[rSCAN] rutile-type CaBr2, +2% uniaxial strain along [110], other dimensions held: mean electron effective mass = 0.67 electron masses
[GGA-PBEsol] MoW2O9 in Cmmm, +1.2% uniaxial strain along [010] (remark: doubtful: the gap is so narrow that the bands may be inverted): mean electron effective mass = 0.22 electron masses
[GGA-PBE] MgZnAl4O8 in F-43m, at 10 GPa: mean electron effective mass = 0.38 electron masses
[revPBE+D3(BJ)] orthorhombic SrSnO3 in Pnma, -1% uniaxial strain along [010]: mean electron effective mass = 0.40 electron masses